{"compound": "Ga2MnS4", "space_group": "Pm", "method": "DFT (r2SCAN)", "AFM–PM transition temperature TN [K]": 90, "magnetic transition temperature (MFA) [K]": 270, "Curie–Weiss temperature [K]": -304, "width of the magnon spectrum [meV]": 30, "maximum magnon propagation speed [km s⁻¹]": 16, "slowest spin-wave velocity vsw [km s⁻¹]": 4.0, "lab value": "Ga2MnS4 (alpha, monoclinic, C2/c): Néel temperature 23.5 K, Curie-Weiss temperature -50 K"}
{"compound": "O5PVZn", "space_group": "C2/c", "method": "r2SCAN+U", "AFM–PM transition temperature TN [K]": 16, "magnetic transition temperature (MFA) [K]": 70, "Curie–Weiss temperature [K]": 64, "width of the magnon spectrum [meV]": 36, "maximum magnon propagation speed [km s⁻¹]": 2.1, "slowest spin-wave velocity vsw [km s⁻¹]": 0.08}
{"compound": "AlCr6Ga", "space_group": "Pm-3", "method": "DFT (r2SCAN)", "remark": "With all its spins parallel, the crystal lies 179 meV per spin above this order in r2SCAN, which is far less than in the model. So its spins don't follow the model, and none of these values can be relied on", "AFM–PM transition temperature TN [K]": 923, "magnetic transition temperature (MFA) [K]": 2090, "Curie–Weiss temperature [K]": -3560, "width of the magnon spectrum [meV]": 530, "maximum magnon propagation speed [km s⁻¹]": 130}
{"compound": "NaFe4Mo5O20", "space_group": "P-1", "method": "r2SCAN+U", "AFM–PM transition temperature TN [K]": 12, "magnetic transition temperature (MFA) [K]": 31, "Curie–Weiss temperature [K]": 13, "width of the magnon spectrum [meV]": 6.9, "maximum magnon propagation speed [km s⁻¹]": 0.63, "slowest spin-wave velocity vsw [km s⁻¹]": 0.17}
{"compound": "CoGeLa2O6", "space_group": "P21/c", "method": "r2SCAN+U", "AFM–PM transition temperature TN [K]": 10, "magnetic transition temperature (MFA) [K]": 20, "Curie–Weiss temperature [K]": -44, "width of the magnon spectrum [meV]": 5.6, "maximum magnon propagation speed [km s⁻¹]": 3.3}
{"compound": "Cl4Cs2F2V", "space_group": "C2/m", "method": "r2SCAN+U+rVV10", "AFM–PM transition temperature TN [K]": 0.80, "magnetic transition temperature (MFA) [K]": 2.1, "Curie–Weiss temperature [K]": -0.80, "width of the magnon spectrum [meV]": 1.4, "maximum magnon propagation speed [km s⁻¹]": 0.80}
{"compound": "BiCrO6W", "space_group": "P42nm", "method": "r2SCAN+U", "AFM–PM transition temperature TN [K]": 13, "magnetic transition temperature (MFA) [K]": 18, "Curie–Weiss temperature [K]": -2.1, "width of the magnon spectrum [meV]": 4.0, "maximum magnon propagation speed [km s⁻¹]": 1.0}
{"compound": "C8H24MnN2Se10Sn4", "space_group": "I-4", "method": "r2SCAN+rVV10", "AFM–PM transition temperature TN [K]": 0.72, "magnetic transition temperature (MFA) [K]": 2.1, "Curie–Weiss temperature [K]": -6.0, "width of the magnon spectrum [meV]": 0.42}
{"compound": "Ca2MnSbO6", "space_group": "P21/m", "method": "r2SCAN+U", "AFM–PM transition temperature TN [K]": 25, "magnetic transition temperature (MFA) [K]": 38, "Curie–Weiss temperature [K]": 25, "width of the magnon spectrum [meV]": 7.3, "maximum magnon propagation speed [km s⁻¹]": 1.3, "slowest spin-wave velocity vsw [km s⁻¹]": 0.52}
{"compound": "Ba2CrHfO6", "space_group": "I4/mmm", "method": "r2SCAN+U", "AFM–PM transition temperature TN [K]": 36, "magnetic transition temperature (MFA) [K]": 49, "Curie–Weiss temperature [K]": -52, "width of the magnon spectrum [meV]": 15, "maximum magnon propagation speed [km s⁻¹]": 7.6, "slowest spin-wave velocity vsw [km s⁻¹]": 5.3}
{"compound": "Cr2N6Sr5", "space_group": "C2/c", "method": "DFT (r2SCAN)", "AFM–PM transition temperature TN [K]": 22, "magnetic transition temperature (MFA) [K]": 499, "Curie–Weiss temperature [K]": -454, "width of the magnon spectrum [meV]": 80, "maximum magnon propagation speed [km s⁻¹]": 36, "slowest spin-wave velocity vsw [km s⁻¹]": 19}
{"compound": "Cs2ReBr5F", "space_group": "I4mm", "method": "r2SCAN+rVV10", "AFM–PM transition temperature TN [K]": 10, "magnetic transition temperature (MFA) [K]": 25, "Curie–Weiss temperature [K]": -43, "width of the magnon spectrum [meV]": 5.8, "maximum magnon propagation speed [km s⁻¹]": 4.6}